a-ZrO2 with a CuZr overlayer
functional: r2SCAN
remark: a learned potential made the glass
vacuum work function of the electrode cleaved from the insulator: 3.50 eV
unrelaxed W_sep: 3.59 J m⁻²

a-ZrO2 with an IrNi overlayer
functional: r2SCAN
remark: a learned potential made the glass
vacuum work function of the electrode cleaved from the insulator: 4.72 eV
unrelaxed W_sep: 2.14 J m⁻²

a-ZrO2 with a Hf3Tl overlayer
functional: r2SCAN
remark: a learned potential made the glass
vacuum work function of the electrode cleaved from the insulator: 3.59 eV
unrelaxed W_sep: 3.16 J m⁻²

a-HfO2 with a Ti3Tl overlayer
functional: r2SCAN
remark: a learned potential made the glass
vacuum work function of the electrode cleaved from the insulator: 3.51 eV
unrelaxed W_sep: 2.75 J m⁻²

a-HfSiO4 with a WSi3 overlayer
functional: r2SCAN
remark: a learned potential made the glass
vacuum work function of the electrode cleaved from the insulator: 4.70 eV
unrelaxed W_sep: 0.689 J m⁻²

FeTa on amorphous HfO2
functional: r2SCAN
remark: a learned potential made the glass
vacuum work function of the electrode cleaved from the insulator: 3.98 eV
unrelaxed W_sep: 3.18 J m⁻²

a-ZrO2 with a Ti3Bi overlayer
functional: r2SCAN
remark: a learned potential made the glass
vacuum work function of the electrode cleaved from the insulator: 3.48 eV
unrelaxed W_sep: 2.11 J m⁻²

BeSb on amorphous Al2O3
functional: r2SCAN
remark: a learned potential made the glass
vacuum work function of the electrode cleaved from the insulator: 4.14 eV
unrelaxed W_sep: 1.41 J m⁻²

a-HfO2 with a RuTi overlayer
functional: r2SCAN
remark: a learned potential made the glass
vacuum work function of the electrode cleaved from the insulator: 3.74 eV
unrelaxed W_sep: 3.14 J m⁻²

a-HfSiO4 with a LaPt overlayer
functional: r2SCAN
remark: a learned potential made the glass
vacuum work function of the electrode cleaved from the insulator: 2.45 eV
unrelaxed W_sep: 2.08 J m⁻²

a-ZrO2 with a Sn3Zn overlayer
functional: r2SCAN
remark: a learned potential made the glass
vacuum work function of the electrode cleaved from the insulator: 4.28 eV
unrelaxed W_sep: 0.579 J m⁻²

CaZr on amorphous Al2O3
functional: r2SCAN
remark: a learned potential made the glass
vacuum work function of the electrode cleaved from the insulator: 2.81 eV
unrelaxed W_sep: 2.64 J m⁻²

Zr3Si on amorphous Al2O3
functional: r2SCAN
remark: a learned potential made the glass
vacuum work function of the electrode cleaved from the insulator: 3.27 eV
unrelaxed W_sep: 2.78 J m⁻²

a-HfO2 with a NbW overlayer
functional: r2SCAN
remark: a learned potential made the glass
vacuum work function of the electrode cleaved from the insulator: 3.76 eV
unrelaxed W_sep: 2.85 J m⁻²

a-ZrO2 with an IrMg overlayer
functional: r2SCAN
remark: a learned potential made the glass
vacuum work function of the electrode cleaved from the insulator: 3.41 eV
unrelaxed W_sep: 2.79 J m⁻²

a-HfO2 with a MnPt overlayer
functional: r2SCAN
remark: a learned potential made the glass
vacuum work function of the electrode cleaved from the insulator: 4.66 eV
unrelaxed W_sep: 2.13 J m⁻²

a-HfO2 with an IrSi3 overlayer
functional: r2SCAN
remark: a learned potential made the glass
vacuum work function of the electrode cleaved from the insulator: 4.72 eV
unrelaxed W_sep: 2.01 J m⁻²

Cd on amorphous HfO2
functional: r2SCAN
remark: a learned potential made the glass
vacuum work function of the electrode cleaved from the insulator: 3.85 eV
unrelaxed W_sep: 0.511 J m⁻²

a-Al2O3 with a Ba3Hf overlayer
functional: r2SCAN
remark: a learned potential made the glass
vacuum work function of the electrode cleaved from the insulator: 2.33 eV

La3Ni on amorphous ZrO2
functional: r2SCAN
remark: a learned potential made the glass
vacuum work function of the electrode cleaved from the insulator: 2.74 eV

a-Al2O3 with a CdNi overlayer
functional: r2SCAN
remark: a learned potential made the glass
vacuum work function of the electrode cleaved from the insulator: 3.89 eV
unrelaxed W_sep: 0.656 J m⁻²

a-Al2O3 with a Ca3Hf overlayer
functional: r2SCAN
remark: a learned potential made the glass
vacuum work function of the electrode cleaved from the insulator: 2.78 eV

a-HfSiO4 with a Zr3Sn overlayer
functional: r2SCAN
remark: a learned potential made the glass
vacuum work function of the electrode cleaved from the insulator: 3.54 eV
unrelaxed W_sep: 1.75 J m⁻²

AlCa on amorphous HfO2
functional: r2SCAN
remark: a learned potential made the glass
vacuum work function of the electrode cleaved from the insulator: 2.85 eV
unrelaxed W_sep: 2.60 J m⁻²